According to PBE, AlB2-type niobium diboride (space group P6/mmm) has a B0 of 288 GPa. According to HSE06, TiGeSi2O8 (space group Immm) (+2% (100) biaxial strain, out-of-plane dimension fixed) has a theoretical min. direct gap of 3.389 eV. According to PBE+D3(BJ), Mo2S3Se (space group P2_1/m) has a unit cell dimension a of 5.502 Å, a b-axis length of 3.179 Å, a unit-cell edge length c of 12.28 Å, a crystallographic density Dx of 5.673 g/cm3, a mean distance to the closest neighbouring atom of 2.419 Å and an interaxial angle β in the conventional cell of 90.44 °. At the r2SCAN level, WSiC2 (space group P-4m2) shows a volume of 11.8 Å^3/atom.